Simulation summary

formula; space group; theory; computed band gap [eV]
Cd3S2Te; Cmc2_1; DD-r²SCANH; 2.34